Calculated properties

[r²SCAN] TaPt2 contact to GaAs(100): interfacial energy γ = 1.19 J/m^2
[r²SCAN] ZrOs2 contact to ZnO(0001): interfacial energy γ = -1.99 J/m^2
[r²SCAN] YSi contact to Si(100), with interfacial As: interfacial energy γ = 0.69 J/m^2
[r²SCAN] Er5Si3 on Ga2AsP(001): interfacial energy γ = -1.18 J/m^2
[r²SCAN] PtZn contact to AlN(10-10): interfacial energy γ = 2.44 J/m^2
[r²SCAN] Zn on 4H-SiC(0001): interfacial energy γ = 1.65 J/m^2
[r²SCAN] SrGe contact to AlGaSb2(110): interfacial energy γ = -0.34 J/m^2
[r²SCAN] HfGa3 on BP(110): interfacial energy γ = 1.57 J/m^2
[r²SCAN] HfN contact to InAlAs2(110): interfacial energy γ = 1.33 J/m^2
[r²SCAN] ScCo contact to InAs(100): interfacial energy γ = -0.07 J/m^2
[r²SCAN] PdTe2 contact to CdZnTe2(110): interfacial energy γ = 0.49 J/m^2
[r²SCAN] Zr3Si2 on Si(001), with segregated Sc: interfacial energy γ = 0.51 J/m^2
[r²SCAN] SrGe contact to ZnO(000-1): interfacial energy γ = -0.25 J/m^2
[r²SCAN] TaMoN contact to AlGaAs2(110): interfacial energy γ = 0.71 J/m^2
[r²SCAN] Y2C contact to AlGaN2(0001): interfacial energy γ = -1.66 J/m^2
[r²SCAN] Ir contact to CdZnTe2(110): interfacial energy γ = 1.43 J/m^2
[r²SCAN] AuPb3 contact to GaAs(100): interfacial energy γ = 0.58 J/m^2
[r²SCAN] NiBi2 on ZnO(000-1): interfacial energy γ = 1.08 J/m^2
[r²SCAN] V contact to F-terminated diamond(110): interfacial energy γ = -2.04 J/m^2
[r²SCAN] WSi2 contact to Si(111), with interfacial Pt: interfacial energy γ = 1.24 J/m^2
[r²SCAN] Ir contact to Si(110): interfacial energy γ = -1.70 J/m^2
[r²SCAN] Zr5Ge3 contact to BeTe(001): interfacial energy γ = 0.59 J/m^2
[r²SCAN] PtGe2 contact to SiGe(110): interfacial energy γ = 0.58 J/m^2
[r²SCAN] Sc on InAs(001): interfacial energy γ = -2.67 J/m^2